Calculated properties

Hf$_{2}$Si$_{2}$O$_{5}$N$_{2}$ with an amorphous structure, reaction Si-O + HCl → Si-Cl + H-O of one molecule with one Si-O bond, at one 1.58 Å bond of the attacked SiO4 unit, selected for low transition-state energy, the leaving O bridging 1 Si and 1 Hf at an angle of 139° | PBE0-D3(BJ) on r2SCAN+rVV10 geometries (remark: a learned potential made the glass) | computed supercell bandgap at the Γ point prior to insertion of the molecule 4.85 eV
amorphous CaMgSi2O6, reaction Si-O + HF → Si-F + H-O of one molecule with one Si-O bond, at one 1.6 Å bond picked as typical, with the attacked Si bonded to 4 O, and the leaving O to 1 Si, 1 Mg and 1 Ca at angles of 118° and 144° to the bond | r2SCAN+rVV10 (remark: a learned potential made the glass; the molecule splits at another bond first) | computed zone-centre energy gap of the cell at the product geometry 4.42 eV